Simulation summary

| Compound | Symmetry | System | Theory | Result | experiment |
|---|---|---|---|---|---|
| cubic BaTiO3 | Pm-3m | -0.8% uniaxial strain along [110] | SevenNet-l3i5 (machine-learned potential) | frequency of the lowest Γ-point optical mode (negative values denote imaginary frequencies) -242.1 1/cm | - |
| GaSn | I-4m2, tetragonal | - | PET-MAD-S 1.6 (machine-learned potential) | frequency of the lowest Γ-point optical mode (negative values denote imaginary frequencies) 51.81 1/cm | - |
| MgCd4S5 | I-4m2, tetragonal | - | PET-OMat-S (machine-learned potential) | frequency of the lowest Γ-point optical mode (negative values denote imaginary frequencies) 43.45 1/cm | - |
| Al3PAsSb | Cm, monoclinic | - | GGA-PBEsol | frequency of the lowest Γ-point optical mode (negative values denote imaginary frequencies) 72.92 1/cm | - |
| CaCdZnS3 | P3m1, trigonal | +2% (0001) biaxial strain | GGA-PBE | frequency of the lowest Γ-point optical mode (negative values denote imaginary frequencies) 39.97 1/cm; average high-frequency dielectric constant 5.274; orientationally averaged refractive index in the long-wavelength limit 2.296 | - |
| ZrTi6N7 | C2/m | - | SevenNet-l3i5 (machine-learned potential) | frequency of the lowest Γ-point optical mode (negative values denote imaginary frequencies) 141.6 1/cm | - |
| GaAlPSb | Pmm2 | - | PET-OMat-S (machine-learned potential) | frequency of the lowest Γ-point optical mode (negative values denote imaginary frequencies) 75.35 1/cm | - |
| hexagonal BN | - | +1.6% strain along [1-100], no Poisson relaxation | GFN1-xTB (tight binding) | frequency of the lowest Γ-point optical mode (negative values denote imaginary frequencies) 18.85 1/cm | - |
| chalcopyrite AgGaS2 | I-42d, tetragonal | +2% (001) biaxial strain | GGA-PBE | frequency of the lowest Γ-point optical mode (negative values denote imaginary frequencies) 34.92 1/cm | - |
| In2GaAlO6 | P-6m2, hexagonal | +1% (0001) biaxial strain | r2SCAN meta-GGA | frequency of the lowest Γ-point optical mode (negative values denote imaginary frequencies) 92.10 1/cm | - |
| TaCr2 | P63/mmc | - | GGA-PBEsol | frequency of the lowest Γ-point optical mode (negative values denote imaginary frequencies) 86.11 1/cm | - |
| Hf4CrN5 | I4/m, tetragonal | - | SevenNet-l3i5 (machine-learned potential) | frequency of the lowest Γ-point optical mode (negative values denote imaginary frequencies) -98.18 1/cm | - |
| CrFeO3 | R32, rhombohedral | - | rigid-ion Morse (force field) | frequency of the lowest Γ-point optical mode (negative values denote imaginary frequencies) 222.6 1/cm | - |
| CaF2 | Fm-3m, cubic | strained +4.5% in shear between [001] and [110] | r2SCAN meta-GGA | frequency of the lowest Γ-point optical mode (negative values denote imaginary frequencies) 240.4 1/cm; average high-frequency dielectric constant 2.192; orientationally averaged refractive index in the long-wavelength limit 1.481 | unstrained CaF2 (fluorite, Fm-3m): electronic permittivity = 2.044 (200 K), refractive index = 1.431 (at 760.8 nm, 293 K) |
| FeCo3B4 | Pm, monoclinic | - | PET-OMat-S (machine-learned potential) | frequency of the lowest Γ-point optical mode (negative values denote imaginary frequencies) 191.7 1/cm | - |
| HfMoCN | R3m | - | PET-OMat-S (machine-learned potential) | frequency of the lowest Γ-point optical mode (negative values denote imaginary frequencies) 125.6 1/cm | - |